DFT results

Crystal  Method  Energy per unit interface area [J/m²]
HfSi2/GaP(100)  DFT (r2SCAN)  -0.0193